Simulation summary

A neutral Hg-on-Te antisite (next to 1 Cd and 3 Hg) in CdHgSeTe (P3m1) (32-atom cell) was studied in r²SCAN, where its average outward displacement of the defect's nearest neighbors equals -0.038 angstrom and its max. displacement of host atoms equals 1.606 angstrom. Within r²SCAN, neutral antisite zirconium on the germanium sublattice (Zr_Ge) (9-fold site) in ZrRh6Ge4 (P-6m2) (33-atom cell) is found to have an average outward displacement of the defect's nearest neighbors of 0.076 angstrom and a max. displacement of host atoms of 0.176 angstrom.